DFT results

We ran r2SCAN on the KBC₂O₆(101̄) surface [C2] and found that its surface energy γ is 0.60 J/m2.